Calculated properties

a search for surface states (r2SCAN) gives rock-salt BaO (space group Fm-3m) a computed semilocal surface band gap of 2.38 eV. a search for surface states (r2SCAN) predicts that zinc-blende beryllium selenide (space group F-43m) has a computed semilocal surface band gap of 2.82 eV. a search for surface states (r2SCAN) gives HfZr2N4 (space group Cmcm) a computed semilocal surface band gap of 0.28 eV. a search for surface states (r2SCAN) predicts that IrSbSe4 (space group C2/m) has a computed semilocal surface band gap of 0.90 eV. a search for surface states (r2SCAN) predicts that BeTe (space group F-43m) has a computed semilocal surface band gap of 2.00 eV. a search for surface states (r2SCAN+rVV10) gives SrS2 (strontium disulfide) (space group I4/mcm) (remark: may differ on a face or cut of like energy) a computed semilocal surface band gap of 1.64 eV. a search for surface states (r2SCAN) predicts that scheelite-type calcium molybdate has a computed semilocal surface band gap of 3.75 eV. a search for surface states (r2SCAN+rVV10, from the crystal's gap and with no slab) predicts that ordered SnTe0.875S0.125 (space group R3m) (remark: with no slab calculated) has a computed semilocal surface band gap of 0.00 eV. a search for surface states (r2SCAN+rVV10) gives CdAl4Sb4S (space group R3m) (remark: may differ on a face or cut of like energy) a computed semilocal surface band gap of 0.99 eV. a search for surface states (r2SCAN) gives ZnAlAsS (space group Pmn21) a computed semilocal surface band gap of 2.04 eV. a search for surface states (r2SCAN) predicts that Ba2UO5 (space group C2/c) (remark: may differ on a face or cut of like energy) has a computed semilocal surface band gap of 2.37 eV. a search for surface states (r2SCAN) gives Ag2HgGeTe3S (space group Cm) (remark: a narrow gap among heavy atoms, without spin-orbit coupling) a computed semilocal surface band gap of 0.31 eV.